Calculated properties

crystal  space group  system  method  nearest-neighbour Gd–Te distance, charge state -1 [Å]  magnitude of the Gd displacement from its lattice site for defect charge -1 [Å]
Mg3CdTe4  P-43m  Gd on Mg's site, an ordered alloy  DD-RSH-CAM  2.97  0.33